Task: estimate the PBE result for a sheet of VSe2 (-1.5% uniaxial strain along a shortest lattice vector).
Answer: work function Φ 4.97 eV

Q: What does HSEsol give for a 2D slab of NbBiSe₄?
A: The work function Φ is 5.67 eV.

Task: estimate the PBE result for a 2D slab of tantalum disulphide (TaS₂).
Answer: work function Φ 5.91 eV

Q: What does PBE give for a 2D slab of Re₃S₅Se (same cell size and shape as W₃S₅Se) (remark: doubtful)?
A: The work function Φ is 4.11 eV.

Task: estimate the HSE06 result for a 2D slab of Bi₂NiTe₄ (remark: doubtful: this k-mesh is coarse for a metal).
Answer: work function Φ 4.48 eV

Q: What does revPBE give for a 2D slab of SnZrTe₄?
A: The work function Φ is 5.18 eV.

Task: estimate the PBE+D2 result for a 2D slab of GeSb₂S₄ (same cell size and shape as GeSb₂Se₄) (remark: doubtful).
Answer: work function Φ 6.20 eV

Task: estimate the PBEsol result for a 2D slab of SbAlSe₂Te (same cell size and shape as SbGaSe₂Te).
Answer: work function Φ 5.25 eV

Q: What does LDA give for a 2D slab of elemental antimony (Sb) (+1% equibiaxial in-plane strain) (remark: doubtful)?
A: The work function Φ is 4.01 eV.

Q: What does r2SCAN give for a 2D slab of W₃NbO₈?
A: The work function Φ is 7.20 eV.

Q: What does r2SCAN give for a 2D slab of VSnS₄?
A: The work function Φ is 6.40 eV.

Q: What does HSE03 give for a 2D slab of molybdenum(IV) selenide (MoSe₂) (remark: doubtful: this k-mesh is coarse for a metal)?
A: The work function Φ is 4.54 eV.

Q: What does PBEsol give for a sheet of C (+1% uniaxial strain in its plane, at right angles to a shortest lattice vector) (remark: doubtful)?
A: The work function Φ is 4.35 eV.

Q: What does PBEsol give for a sheet of Hf2Ti2S4TeSe3 (+1.5% uniaxial strain along a shortest lattice vector) (remark: doubtful)?
A: The work function Φ is 5.37 eV.

Task: estimate the PBEsol result for a 2D slab of MoNbS₄ (in-plane uniaxial ε = +1.5%, ⊥ shortest lattice translation).
Answer: work function Φ 6.04 eV

Task: estimate the PBEsol result for a 2D slab of vanadium oxymonochloride (VOCl).
Answer: work function Φ 5.20 eV